Calculated properties

r²SCAN run on AlGa2P3 in P3m1, #156, (01-18) facet finished: surface energy σ = 0.96 J/m²
r²SCAN run on O8SnZn6 in Fm-3m, #225, (111) facet finished: surface energy σ = 0.77 J/m²
r²SCAN run on SrLaAlTiO6 in R3, (02-21) surface finished: surface energy σ = 1.32 J/m²
r²SCAN run on HI2Mo5TaTe6 in P31, #144, (10-12) facet finished: surface energy σ = 0.33 J/m²
r²SCAN run on Ta5GaSi3 in Pnma, (011) surface finished: surface energy σ = 1.99 J/m²
r²SCAN run on KO4Rh2 in Pmmn, #59, (010) facet finished: surface energy σ = 0.50 J/m²
r²SCAN run on TiMo2Sb in P4/nmm, (001) surface finished: surface energy σ = 0.13 J/m²
r²SCAN run on Ge3La in R-3m, #166, (01-15) facet finished: surface energy σ = 0.59 J/m²
r²SCAN run on Ba2BiI in R-3m, (10-14) surface finished: surface energy σ = 0.28 J/m²
r²SCAN run on As3Ni4P2 in P-6m2, #187, (10-12) facet, no spin finished: surface energy σ = 0.92 J/m²
GGA-PBEsol run on HfZn in Pm-3m, (210) surface finished: surface energy σ = 2.14 J/m²
r2SCAN+rVV10 run on AuBiPd in P63/mmc, #194, (11-20) facet (remark: perhaps lowered by a distortion) finished: surface energy σ = 0.71 J/m²